First-principles data

Calculations on TiTa2Mo (space group Fm-3m, #225) with EAM (force field) yield a lowest optical phonon at the zone centre (negative if imaginary) of 130.2 cm⁻¹. With AM05, we obtain for antiperovskite La3InN (space group Pm-3m, #221) ((001) biaxial strain, ε = +1.5%) a lowest optical phonon at the zone centre (negative if imaginary) of 82.18 cm⁻¹. With MACE-MPA-0 (machine-learned potential), we obtain for Ru3Cu (space group Pmm2, #25) a lowest optical phonon at the zone centre (negative if imaginary) of 101.7 cm⁻¹. With SevenNet-0 (machine-learned potential), we obtain for CuLi2InF6 (space group R3, #146) a lowest optical phonon at the zone centre (negative if imaginary) of 24.58 cm⁻¹. Calculations on EuAu3Ga (space group I4mm, #107) with MACE-MPA-0 (machine-learned potential) (remark: doubtful: it relaxed to a cell whose proportions differ from the given one's by over 8%) yield a lowest optical phonon at the zone centre (negative if imaginary) of 22.12 cm⁻¹. Calculations on CoCu3In4 (space group P4/mmm, #123) with MACE-MPA-0 (machine-learned potential) (remark: doubtful: it relaxed to a cell whose proportions differ from the given one's by over 8%) yield a lowest optical phonon at the zone centre (negative if imaginary) of 38.42 cm⁻¹. Calculations on Pt9AuSn2 (space group P4/mmm, #123) with DFT (PBEsol) yield a lowest optical phonon at the zone centre (negative if imaginary) of 45.79 cm⁻¹. Calculations on Ti2N2Te (space group P-3m1, #164) with DFT (PBEsol) yield a lowest optical phonon at the zone centre (negative if imaginary) of 97.93 cm⁻¹. Calculations on Zr2GaC (space group P63/mmc, #194) with PET-MAD-S 1.6 (machine-learned potential) yield a lowest optical phonon at the zone centre (negative if imaginary) of 67.39 cm⁻¹. Calculations on Hf3TaSn2 (space group P-3m1, #164) with DFT (PBEsol) yield a lowest optical phonon at the zone centre (negative if imaginary) of 65.79 cm⁻¹. With MACE-MPA-0 (machine-learned potential), we obtain for Cd2SnZnO4 (space group Imm2, #44) a lowest optical phonon at the zone centre (negative if imaginary) of -55.19 cm⁻¹. Calculations on ordered YHf0.5Ti0.5Zn6 (space group P-6m2, #187) with MACE-MPA-0 (machine-learned potential) yield a lowest optical phonon at the zone centre (negative if imaginary) of 43.38 cm⁻¹. With SG4, we obtain for CdAl2B6 (space group P6/mmm) a lowest optical phonon at the zone centre (negative if imaginary) of 175.4 cm⁻¹. With PET-OMat-S (machine-learned potential), we obtain for Pb2Sn2MgTe5 (space group R3m, #160) a lowest optical phonon at the zone centre (negative if imaginary) of 27.14 cm⁻¹. With PET-OMAD-S (machine-learned potential), we obtain for ordered Hf1.5Ti0.5BiAs (space group P3m1, #156) a lowest optical phonon at the zone centre (negative if imaginary) of 67.12 cm⁻¹. Calculations on Zn2TiSe4 (space group I-42m) with SevenNet-0 (machine-learned potential) yield a lowest optical phonon at the zone centre (negative if imaginary) of 52.86 cm⁻¹. With DFT (PBEsol), we obtain for V7Ir (space group I4/mmm, #139) a lowest optical phonon at the zone centre (negative if imaginary) of 151.2 cm⁻¹. With DFT-LDA, we obtain for LiZnBN2 (space group I-4m2, #119) a lowest optical phonon at the zone centre (negative if imaginary) of 223.2 cm⁻¹. Calculations on Li2PbO3 (space group Cmc21) (on the lattice of Li2GeO3) with DFT (PBEsol) yield a lowest optical phonon at the zone centre (negative if imaginary) of 45.79 cm⁻¹. Calculations on BaGeV2O8 (space group P-3m1) with DFT (PBEsol) yield a lowest optical phonon at the zone centre (negative if imaginary) of -72.15 cm⁻¹, a mean electronic relative permittivity of 3.785, a long-wavelength refractive index (mean over directions) of 1.946 and a birefringence (extraordinary less ordinary index) of -0.084. With MACE-MPA-0 (machine-learned potential), we obtain for ordered NiWSi1.5Ge0.5 (space group P4mm, #99) a lowest optical phonon at the zone centre (negative if imaginary) of 51.96 cm⁻¹. Calculations on Sc4AgZn2In (space group R-3m, #166) with PET-OMat-S (machine-learned potential) yield a lowest optical phonon at the zone centre (negative if imaginary) of 67.54 cm⁻¹. Calculations on AgAlS2O8 (space group C2/m, #12) with MACE-MPA-0 (machine-learned potential) yield a lowest optical phonon at the zone centre (negative if imaginary) of 28.69 cm⁻¹. With DFT (PBEsol), we obtain for Zn2Hg2STe3 (space group P3m1) a lowest optical phonon at the zone centre (negative if imaginary) of 16.49 cm⁻¹. With HSE06 hybrid DFT, we obtain for Sc2FeAl4Si2 (space group I4/mmm, #139) a lowest optical phonon at the zone centre (negative if imaginary) of 122.4 cm⁻¹. With r2SCAN meta-GGA, we obtain for Li3NbSeTe3 (space group R3m, #160) a lowest optical phonon at the zone centre (negative if imaginary) of 35.41 cm⁻¹. With SevenNet-0 (machine-learned potential), we obtain for WMo4Ni (space group P3m1, #156) a lowest optical phonon at the zone centre (negative if imaginary) of -26.79 cm⁻¹. Calculations on TiTa2SiC4 (space group R3m, #160) with SevenNet-l3i5 (machine-learned potential) yield a lowest optical phonon at the zone centre (negative if imaginary) of 76.35 cm⁻¹. Calculations on Fe3Co3Pt4 (space group P3m1, #156) with MACE-MPA-0 (machine-learned potential) yield a lowest optical phonon at the zone centre (negative if imaginary) of 18.07 cm⁻¹. Calculations on Ti3TaIn2C2 (space group P3m1) with PET-MAD-S 1.6 (machine-learned potential) yield a lowest optical phonon at the zone centre (negative if imaginary) of 46.78 cm⁻¹. Calculations on Ti5Zn2Al (space group I4/mmm, #139) with HSE06 hybrid DFT yield a lowest optical phonon at the zone centre (negative if imaginary) of 149.2 cm⁻¹. With MACE-MPA-0 (machine-learned potential), we obtain for MnGaNO (space group Pca21) (remark: not the ground state) a lowest optical phonon at the zone centre (negative if imaginary) of 100.6 cm⁻¹.